Calculated properties

r²SCAN predicts that a (0001)-oriented Ta4C3S2 surface [P3m1] has a surface formation energy of 0.05 J m⁻².

r2SCAN+rVV10 gives a (111)-oriented TlNbI3Br2Cl surface [P1] a surface formation energy of 0.10 J m⁻².

r2SCAN+rVV10 gives a (211)-oriented Li2BeSnTe4 surface [I-4] a surface formation energy of 0.50 J m⁻².

r2SCAN+rVV10 predicts that a (0001)-oriented SiPF7 surface [R3m] has a surface formation energy of 0.11 J m⁻².

r2SCAN+rVV10 predicts that a (01-12)-oriented LiBe3NOF8 surface [R3] (remark: perhaps lowered by a distortion) has a surface formation energy of 0.35 J m⁻².

r²SCAN gives the (10-12) facet of Si2O3 (silicon sesquioxide) [P-62c] a surface formation energy of 1.52 J m⁻².

r2SCAN+rVV10 predicts that the (10-10) surface of LiInSi [P63mc] (remark: may be polar) has a surface formation energy of 1.01 J m⁻².

r²SCAN gives a (111)-oriented Ru2SiS4 surface [Fd-3m] a surface formation energy of 0.77 J m⁻².

r²SCAN predicts that a (13-2)-oriented ordered AgGeSbSe2.5S0.5 surface [Pc] has a surface formation energy of 0.29 J m⁻².

r2SCAN+rVV10 gives a (03-2)-oriented Sc10O6Se9 surface [P-1] a surface formation energy of 0.69 J m⁻².

r²SCAN gives a (112)-oriented WRu surface [P4/mmm] a surface formation energy of 2.90 J m⁻².

r²SCAN predicts that a (20-21)-oriented HgSn4 surface [P6/mmm] (remark: perhaps lowered by a distortion) has a surface formation energy of 0.35 J m⁻².

r²SCAN predicts that the (001) surface of YGeSiH4BrF2 [P2/m] has a surface formation energy of 0.01 J m⁻².

r²SCAN gives a (001)-oriented HfGeTe surface [P4/nmm] a surface formation energy of 0.06 J m⁻².

r²SCAN gives a (11-23)-oriented Pd2Be17 surface [P-6m2] a surface formation energy of 1.89 J m⁻².

r²SCAN gives a (110)-oriented trirutile-type magnesium bismuthate surface (remark: may be polar) a surface formation energy of 1.10 J m⁻².

r²SCAN gives the (310) surface of SrRu2Rh2B4 [P-4] a surface formation energy of 1.87 J m⁻².

r²SCAN predicts that a (103)-oriented MnCu3 surface [P4/mmm] has a surface formation energy of 1.75 J m⁻².

r2SCAN+rVV10 gives the (11-1) surface of NOF3 [P21/c] a surface formation energy of 0.09 J m⁻².

r²SCAN gives a (310)-oriented Nd3Au3As4 surface [I-43d] (remark: perhaps lowered by a distortion) a surface formation energy of 0.88 J m⁻².

r²SCAN predicts that a (102)-oriented ordered Ga0.75Al0.25P surface [I-42m] has a surface formation energy of 0.95 J m⁻².

r2SCAN+rVV10 predicts that a (103)-oriented KCu2Se2 surface [I4/mmm] has a surface formation energy of 0.42 J m⁻².

r²SCAN gives a (110)-oriented Ca9Hg11O20 surface [P-1] (remark: may be polar) a surface formation energy of 0.65 J m⁻².

r2SCAN+rVV10 gives the (21-31) facet of CClF3 (chlorotrifluoromethane) [R3m] a surface formation energy of 0.09 J m⁻².

r²SCAN gives the (211) surface of PtBeGe [F-43m] a surface formation energy of 1.06 J m⁻².

r2SCAN+rVV10 gives the (0001) surface of TlAgBi2Se4 [R-3m] (remark: may be polar) a surface formation energy of 0.51 J m⁻².

r2SCAN+rVV10 predicts that a (110)-oriented KBaCu2Sb2 surface [P2_1/c] has a surface formation energy of 0.74 J m⁻².

r²SCAN predicts that a (113)-oriented ScPd5As surface [P4/mmm] has a surface formation energy of 1.47 J m⁻².

r²SCAN predicts that the (310) surface of Ni2AlO4 [Fd-3m] has a surface formation energy of 1.54 J m⁻².

r²SCAN predicts that a (010)-oriented Ca2Cu3Zn8Al6 surface [Cmcm] has a surface formation energy of 1.24 J m⁻².

r²SCAN predicts that a (100)-oriented La2MgO4 surface [Pbam] has a surface formation energy of 0.67 J m⁻².

r2SCAN+D4 gives a (0001)-oriented TaSi2P4 surface [P6_3/mmc] a surface formation energy of 0.15 J m⁻².